optB88-vdW//rev-vdW-DF2 run on surface step Si3H8* + F* → SiH3SiH2SiH2* + HF* on the Mo/Si-terminated (110) surface of tetragonal MoSi2 (remark: not checked against measurements; an adsorbate has partly split; a bond is so stretched that an adsorbate may be little more than its pieces) finished: reaction energy (each species adsorbed separately) = 0.91 eV
RPBE//rev-vdW-DF2 run on reaction Hf(NH3)Cp2Cl* → Hf(NH2)Cp2Cl* + H* on Hf/N-terminated HfN(100) (remark: this method puts whole depositions too far uphill) finished: reaction energy (each species adsorbed separately) = -1.38 eV
RPBE//r2SCAN+rVV10 run on ZrO2(-111) (monoclinic phase, bare surface), ligand transfer O* + BF3 → O-BF2* + F*, which hands F to a top Zr atom (originally bonded to 6 O), 1.33 nm² cell (remark: not checked against measurements; the ligand ends on another atom) finished: reaction energy (from the separated reactants to the product) = -1.09 eV, reaction energy (from the separated reactants to the product, at the best site found) = -0.69 eV
r2SCAN+rVV10 run on hydrogen-passivated (2×1) reconstruction of the germanium (001) surface, outside the reaction site, reaction C3H7* → H* + C3H6(g) (β-hydride elimination; the group's β H atom goes to the Ge atom that bore the alkyl) at the two atoms of one dimer (Ge-C3H7 and Ge-H), 2.56 nm² cell (remark: not checked against measurements) finished: reaction energy (to the separated products) = 1.48 eV, reaction energy (to the adsorbed products, before desorption) = 1.24 eV, desorption energy of the gaseous product = 0.24 eV
RPBE//r2SCAN+rVV10 run on Si(111) capped by a monolayer of F, one on each topmost Si, etch step (*Si)3SiF + NF3(g) → (*Si)2SiF2 + *Si(NF2) (NF3 breaking the Si-Si back bond), 1.15 nm² cell (remark: not checked against measurements; a ligand bridges two atoms, which the equation doesn't show; other bonds change too) finished: reaction energy (from the separated reactants to the product) = 0.34 eV
r2SCAN+rVV10 run on Ga2O3 in non-crystalline form, reaction Ga-O + NH3 → Ga-NH2 + H-O of one molecule with one Ga-O bond, mean over 3 typical bonds (remark: this method missed its lab check on reaction energies; a learned potential made the glass; the search is unsure in glasses with a metal; at some sites the attacked bond doesn't fully break; at some sites it includes a lasting rearrangement of the glass) finished: reaction energy (from the free gas and the empty glass, negative if favourable) = 0.97 eV
RPBE//rev-vdW-DF2 run on CHNH(ads) → CNH(ads) + H(ads) on the Pt(111) surface (remark: not checked against measurements) finished: reaction energy (each species adsorbed separately) = 0.00 eV
r2SCAN+rVV10//rev-vdW-DF2 run on reaction Co(tmeda)(C2H5)Cl* → Co(tmeda)(C2H4)Cl* + H* on Co(0001), tmeda: tetramethylethylenediamine (remark: this method puts whole depositions too far uphill; a bond is so stretched that an adsorbate may be little more than its pieces; its magnetic state may differ from rev-vdW-DF2's) finished: reaction energy (each species adsorbed separately) = -0.64 eV
optB88-vdW//rev-vdW-DF2 run on the reaction CHCHCCHCHCHCC* + O* → CHCHCCCHCHCC* + OH* on Rh(100) (remark: not checked against measurements) finished: reaction energy (each species adsorbed separately) = 0.21 eV
rev-vdW-DF2 on r2SCAN+rVV10 geometries run on In2O3 in non-crystalline form, reaction In-O + H2S → In-SH + H-O of one molecule with one In-O bond, at one 2.36 Å bond picked for a low transition state, with the attacked In bonded to 6 O, and the leaving O to 4 In at angles of 93°, 93° and 134° to the bond (remark: the same calculation in r2SCAN+rVV10 missed its lab check on reaction energies; a learned potential made the glass; other bonds change too; the search is unsure in glasses with a metal; the molecule falls apart with no barrier) finished: reaction energy (from the free gas and the empty glass, negative if favourable) = 1.61 eV
optB88-vdW//rev-vdW-DF2 run on the reaction AlH3(N(CH3)3)* → AlH2(N(CH3)3)* + H* on Al-terminated D023-ZrAl3(110) (remark: this method puts whole depositions too far uphill) finished: reaction energy (each species adsorbed separately) = -0.06 eV
rev-vdW-DF2//r2SCAN+rVV10 run on amorphous InGaZnO4 with a surface OH density of 6.9 nm⁻², reaction OH* + HCOOH → O2CH* + H2O (surface group's replacement), 1.16 nm² cell (remark: not checked against measurements; one patch of a glass that a learned potential made) finished: reaction energy (from the separated reactants to the separated products) = -0.48 eV, reaction energy (from the separated reactants to the adsorbed products, before desorption) = -1.12 eV, desorption energy of the gaseous product = 0.64 eV
rev-vdW-DF2 run on reaction Ni(tmeda)* → Ni* + tmeda* on Al-terminated NiAl(100), tmeda: tetramethylethylenediamine (remark: this method puts whole depositions too far uphill) finished: reaction energy (each species adsorbed separately) = 0.25 eV
r2SCAN+rVV10//rev-vdW-DF2 run on SiBr2CH3(ads) → SiBrCH3(ads) + Br(ads) on the Mo(110) surface (remark: not checked against measurements) finished: reaction energy (each species adsorbed separately) = -2.30 eV
RPBE//r2SCAN+rVV10 run on otherwise clean GaP(110), reaction Ga(C2H5)2* → GaC2H5* + H* + C2H4(g) (β-hydride elimination; the group's β H atom goes to a surface Ga atom that is three or more bonds from its site) at two bonded surface atoms (Ga-H and P-Ga(C2H5)2), 1.25 nm² cell (remark: not checked against measurements) finished: reaction energy (to the separated products) = 0.79 eV, reaction energy (to the adsorbed products, before desorption) = 0.74 eV, desorption energy of the gaseous product = 0.05 eV
rev-vdW-DF2 run on MoBr4* + Si* → MoBr3* + SiBr* on Mo3Si(110) (Si termination, precovered with 17.7 Si per nm²), 1.35 nm² cell (remark: this method puts whole depositions too far uphill; the surface itself rearranges; an adsorbed state may be short-lived; the search may have missed a lower arrangement of the layer) finished: reaction energy (each species adsorbed separately) = -1.27 eV
r2SCAN+rVV10//rev-vdW-DF2 run on the reaction Ir(EtCp)(chd)* → Ir(EtCp)* + chd* on Ir(100), chd: 1,3-cyclohexadiene (remark: this method puts whole depositions too far uphill; an adsorbed state has a lower form, perhaps behind a barrier) finished: reaction energy (each species adsorbed separately) = -4.61 eV
r2SCAN+rVV10 run on P-doped amorphous SiO2 (PSG) with eight Si atoms for every P atom (simulation cell Si32P4O74), reaction Si-O + CH3OH → Si-OCH3 + H-O of one molecule with one Si-O bond, at one 1.63 Å bond picked for a low transition state and for a low product, with the attacked Si bonded to 4 O, and the leaving O to 2 Si at an angle of 126° to the bond (remark: this method missed its lab check on reaction energies; the glass is a bond-switching model) finished: reaction energy (from the free gas and the empty glass, negative if favourable) = -0.67 eV
optB88-vdW//rev-vdW-DF2 run on reaction Hf(CH3O)(MeCp)2(CH2)* → Hf(CH3O)(MeCp)2* + CH2* on Si-terminated HfSi(210) (axes b < c < a) (remark: this method puts whole depositions too far uphill) finished: reaction energy (each species adsorbed separately) = -0.07 eV
RPBE//r2SCAN+rVV10 run on otherwise clean AlAs(110), reaction H* + H* → H2(g) (recombinative desorption) at two top atoms that face each other across a trough (Al-H and As-H), 1.36 nm² cell (remark: not checked against measurements) finished: reaction energy (to the separated products) = -0.41 eV, reaction energy (to the adsorbed products, before desorption) = -0.34 eV, desorption energy of the gaseous product = -0.07 eV
RPBE//rev-vdW-DF2 run on surface reaction CH3CHCH3_ads → CH3CHCH2_ads + H_ads on Ti5Si3(0001), Si/Ti termination (remark: not checked against measurements; the program warned about an electronic state) finished: reaction energy (each species adsorbed separately) = -0.82 eV
rev-vdW-DF2 on r2SCAN+rVV10 geometries run on Si40O40N18C10H14 model of amorphous SiOCN with 11 at.% hydrogen, reaction Si-C + CH3OH → Si-OCH3 + H-C of one molecule with one Si-C bond, at one 1.88 Å bond picked as typical, with the attacked Si bonded to 2 O, 1 N and 1 C, and the leaving C to 2 H and 2 Si at angles of 106°, 106° and 129° to the bond (remark: the same calculation in r2SCAN+rVV10 missed its lab check on reaction energies; the glass is a bond-switching model) finished: reaction energy (from the free gas and the empty glass, negative if favourable) = 0.62 eV
HSE06-D3(BJ)//r2SCAN+rVV10 with a CCSD(T) cluster correction run on α-cristobalite SiO2(101) with 4.9 single silanols per nm², etch step (*O)3SiCl + HCl(g) + H2O(g) → (*O)2SiCl2 + *OH + H2O(g) (HCl breaking the Si-O back bond, with H2O as the proton's relay), 1.63 nm² cell (remark: not checked against measurements) finished: reaction energy (from the separated reactants to the separated products) = 1.03 eV, reaction energy (from the separated reactants to the adsorbed products, before desorption) = 0.73 eV
PBE0-D3(BJ) on r2SCAN+rVV10 geometries run on SnO2 in non-crystalline form, reaction Sn-O + H2 → Sn-H + H-O of one molecule with one Sn-O bond, at one 1.93 Å bond picked for a low transition state and for a low product, with the attacked Sn bonded to 5 O, and the leaving O to 2 Sn at an angle of 128° to the bond (remark: the same calculation in r2SCAN+rVV10 missed its lab check on reaction energies; a learned potential made the glass; the search is unsure in glasses with a metal; reducing the cations instead may be far more favourable; the attacked bond doesn't fully break) finished: reaction energy (from the free gas and the empty glass, negative if favourable) = -0.85 eV